Computed values

Calculations on bismuth indium molybdenum oxide (BiIn2MoO8) (#65) with DFT-r2SCAN yield a volume-normalised absorption cross-section of a small spherical particle in water over 400–700 nm of 6.0 μm²/μm³ and a volume-normalised absorption cross-section of a small spherical particle in water over 700–1350 nm of 13 μm²/μm³.
Calculations on NpAl3 (Pm-3m) with DFT-r2SCAN yield a volume-normalised absorption cross-section of a small spherical particle in water over 400–700 nm of 13 μm²/μm³ and a volume-normalised absorption cross-section of a small spherical particle in water over 700–1350 nm of 5.5 μm²/μm³.